Simulation summary

Q: What does MACE-MPA-0 (machine-learned potential) give for trigonal Y5ErO9 [P31m] (middle dopant–dopant configuration)?
A: The pair interaction energy (negative = attractive) is -0.003 eV.

Task: estimate the HSE result for monoclinic Cd3Zn13Au2Se12Te6 [Cm] (middle dopant–dopant configuration) (remark: doubtful: it includes the strain energy of another functional's geometry).
Answer: pair interaction energy (negative = attractive) -0.317 eV

Task: estimate the r2SCAN+SOC result for tetragonal Cr7Ge [P4/mmm] (middle dopant–dopant configuration) (remark: doubtful: it includes the strain energy of another functional's geometry).
Answer: pair interaction energy (negative = attractive) -2.680 eV

Q: What does rev-vdW-DF2 give for monoclinic Sr7CaSb2As2 [C2] (middle dopant–dopant configuration) (remark: doubtful: it includes the strain energy of another functional's geometry)?
A: The pair interaction energy (negative = attractive) is -0.013 eV.